Within DFT-r2SCAN, K2ZnSnSeTe3 (Cm) is found to have a mean atomic volume of 35.3 Å³/atom. Within PET-OMat-S (machine-learned potential), Sc2Se3 (Immm) (-0.5% uniaxial strain along [010]) is found to have an elastic strain energy of 0.251 meV per atom and a longitudinal stress in uniaxial tension (+) or compression (−) of -0.655 GPa.